DFT results

Formula, Case, Theory, Remark, "Solute binding energy relative to a substitutional site in bulk Cu, negative if bound [eV]"
Ag solute at a Σ7 (111) twist boundary in fcc Cu, "substituting on the most compressed Cu site, one solute atom per 1.16 nm²", r²SCAN, this method missed its lab check, 0.00